Computed values

We ran DFT (r2SCAN) on the (100) surface of ScTaGe (P4/nmm, #129) (top layer ScTaGe, then ScTaGe) and found that its tensile surface stress averaged over directions is 1.8 N/m. When the F–La complex (F_O–La_Hf) in hafnon (HfSiO4) is calculated with hybrid DFT (HSE06) (remark: the host may rearrange around F_O–La_Hf(-2)), the metastable transition level above valence band (-1/-2) is 5.11 eV and the metastable transition level below conduction band (-1/-2) is 2.13 eV. When a P monovacancy in marcasite-type FeP2 (in the growth that favours it most) is calculated with r2SCAN with HSE06 band edges, the formation energy with Fermi level in mid gap is 2.99 eV. When the (311) surface of Ca2BiO4 (Fd-3m) (ending in O (out of 4 O) over half a plane of Ca, 3 O (out of 4 O) and Bi, from the bulk band edges) is calculated with DFT (r2SCAN), the electron affinity is 4.06 eV. We ran hybrid DFT (HSE06) on the (001) surface of SrMgP3O2N5 (P2_1/c, #14) (top layer P, then 2 N, from the bulk band edges) and found that its ionization potential is 6.29 eV. We ran r2SCAN with HSE06 band edges on Nb on Si's site in α-Si3N4 (P31c) (site 6c at 0.08 0.51 0) and found that its unpaired electrons (charge +1) is 0.00, its unpaired electrons (charge 0) is 1, its unpaired electrons (charge -1) is 2 and its unpaired electrons (charge -3) is 0.00. When the (01-1) surface of AgV2(P2O7)2 (P-1, #2) (top layer O, then Ag, P and O) is calculated with DFT (r2SCAN), the work function is 5.40 eV. We ran DFT (r2SCAN) on the (001) surface of Cu2ZrF8 (I222, #23) (top layer Cu, then 2 F) and found that its outer atoms move out from slab middle (Cu) is -0.88 Å.